Calculated properties

With r2SCAN+rVV10, we obtain for Na3YCl6 [Fddd] (metal: Na) a reduction limit against Na of 0.81 V, a capacity for Na of the first step of reduction of 108 mAh/g, an oxidation limit against Na of 4.22 V and a capacity for Na of the first step of oxidation of 96 mAh/g.